First-principles data

HSE06 predicts that Y4N2STe2(110) (No. 12) (thickness t = 11.1 Å) has a mean NN distance of 2.403 Å, a slab thickness between the outermost nuclei of 10.86 Å and a separation of the closest pair of atoms of 2.072 Å. r²SCAN gives K2NiF4-type distrontium ruthenate(001) (thickness t = 12.7 Å) a mean NN distance of 2.146 Å, a slab thickness between the outermost nuclei of 10.53 Å and a separation of the closest pair of atoms of 1.926 Å. PBEsol predicts that a (110) thin film of LiNi2Si (lithium nickel silicide) (~10 Å thick, outermost Li replaced by Cu) has a mean NN distance of 2.337 Å, a thickness between the outermost atoms of 8.026 Å and a separation between a replacement atom and the closest atom in the rest of the thin film of 2.436 Å. r²SCAN predicts that a (010) slab of Ti2Se3 (titanium selenide) (No. 11) (thickness t = 5.3 Å) has a mean NN distance of 2.440 Å, a slab thickness between the outermost nuclei of 4.295 Å and a separation of the closest pair of atoms of 2.352 Å.